Computed values

Task: estimate the DFT-PBEsol result for the La-In compound La₂In (Pnma, orthorhombic).
Answer: computed bandgap energy 0.00 eV

Q: What does DFT-HSE06 give for Cd5S2Se3 (I-4m2)?
A: The computed bandgap energy is 1.64 eV.

Q: What does r2SCAN+rVV10 give for a (110) slab of Ti-V-Al compound TiVAl₂ (P4/mmm, tetragonal) (film thickness 9.6 Å)?
A: The computed bandgap energy is 0.00 eV.

Q: What does HISS give for the Y-Ni-Ga compound YNiGa₂ (Cmcm, orthorhombic)?
A: The computed bandgap energy is 0.00 eV.

Task: estimate the DFT-HSE06 result for a (010) slab of HRbS (P2₁/m, monoclinic) (film thickness 5.0 Å).
Answer: computed bandgap energy 3.99 eV

Q: What does DFT-HSE06 give for the (11-20) surface of RbK5P2 (P3m1) (5.7 Å film)?
A: The computed bandgap energy is 0.41 eV.

Task: estimate the TPSSh result for InSSb (Pm, monoclinic).
Answer: computed bandgap energy 1.42 eV

Q: What does r2SCAN+D4 give for a (0001) slab of lanthanum oxide La₂O₃ (R3̄c, rhombohedral) (film thickness 5.1 Å)?
A: The computed bandgap energy is 2.83 eV.
Measurements on bulk La2O3 (P-3m1) find a band gap of 5.4 eV.

Q: What does DFT-PBEsol give for a (11-20) film of Ir2CoAl (about 8 Å thick)?
A: The computed bandgap energy is 0.00 eV.

Task: estimate the PBEsol+DMFT result for the (100) surface of ZrPd2Au (I4/mmm) (6.0 Å film).
Answer: computed bandgap energy 0.00 eV

Q: What does HSE12s give for the (110) surface of CdSn4Te5 (I4) (7.0 Å film)?
A: The computed bandgap energy is 0.87 eV.

Task: estimate the DFT-PBEsol result for the (11-20) surface of MnFe2Ni (P3m1) (4.9 Å film) (remark: doubtful).
Answer: computed bandgap energy 0.00 eV

Q: What does PBEsol+DMFT give for a (010) slab of Ca₂Mn₂NP₂ (C2/m, monoclinic) (film thickness 5.5 Å)?
A: The computed bandgap energy is 0.00 eV.

Task: estimate the DFT (LDA) result for a (110) slab of Mg-Ir-Au compound Mg₃IrAu₂ (P4/mmm, tetragonal) (film thickness 13.4 Å).
Answer: computed bandgap energy 0.00 eV

Task: estimate the DFT-r2SCAN result for a (100) slab of Pt-Ni-Cu compound PtNi₄Cu₄ (I4/mmm, tetragonal) (film thickness 7.6 Å).
Answer: computed bandgap energy 0.00 eV

Q: What does DFT-HSE06 give for a (001) slab of scandium cobalt tin germanide ScCo₄Sn₂Ge₄ (I4̄2m, tetragonal) (film thickness 12.4 Å)?
A: The computed bandgap energy is 0.00 eV.

Q: What does DFT-HSE06 give for CO₅Ti₄ (C2/m, monoclinic)?
A: The computed bandgap energy is 0.00 eV.

Task: estimate the DFT-HSE06 result for a (010) slab of I₂PdSe (P1̄, triclinic) (film thickness 6.3 Å).
Answer: computed bandgap energy 0.00 eV

Task: estimate the HSE12s result for a (100) slab of sodium chromium oxide Na₂CrO₄ (I4̄2m, tetragonal) (film thickness 11.0 Å).
Answer: computed bandgap energy 4.61 eV

Q: What does HSE12s give for a film, in (110) orientation, of Fe-Cu-Al compound Fe₂CuAl₃ (thickness ≈ 8 Å, Ag substituted for the outermost Cu)?
A: The computed bandgap energy is 0.00 eV.

Task: estimate the DFT-HSE06 result for a (110) slab of Ta-W-Cu compound Ta₅W₄Cu (P4/mmm, tetragonal) (film thickness 9.1 Å).
Answer: computed bandgap energy 0.00 eV

Q: What does r2SCAN+SOC give for the (110) surface of BaLa3 (P4/mmm) (5.2 Å film)?
A: The computed bandgap energy is 0.00 eV.

Task: estimate the HISS result for OsBiSe (P21/c).
Answer: computed bandgap energy 1.55 eV

Q: What does DFT-HSE06 give for LaNiRhSbSn (P4/nmm, tetragonal)?
A: The computed bandgap energy is 0.00 eV.

Task: estimate the HSE12s result for a 2D form of BBe₂H₃O₅ (P1, triclinic) (1 layer thick).
Answer: computed bandgap energy 4.93 eV

Task: estimate the r2SCAN+D3(BJ) result for the zirconium niobium telluride ZrNbTe₄ (C2/m, monoclinic).
Answer: computed bandgap energy 0.00 eV

Q: What does DFT-HSE06 give for Bi₂ClS₄Sc (C2/m, monoclinic)?
A: The computed bandgap energy is 2.53 eV.

Task: estimate the DFT-PBEsol result for the (100) surface of SrAuIn (Pnma) (15.3 Å film).
Answer: computed bandgap energy 0.00 eV

Task: estimate the DFT-r2SCAN result for the (110) surface of LaTa2Ru3 (P4/mmm) (8.9 Å film).
Answer: computed bandgap energy 0.00 eV

Task: estimate the DFT-PBEsol result for Cu₃NaS₂Te₂Zr (Cmm2, orthorhombic).
Answer: computed bandgap energy 1.32 eV

Q: What does DFT-HSE06 give for a (110) slab of Sc-Ti-Pd compound ScTiPd₂ (P4/mmm, tetragonal) (film thickness 4.5 Å)?
A: The computed bandgap energy is 0.00 eV.

Task: estimate the DFT-HSE06 result for the manganese iron cobalt germanide MnFe₅CoGe (Pm, monoclinic).
Answer: computed bandgap energy 0.00 eV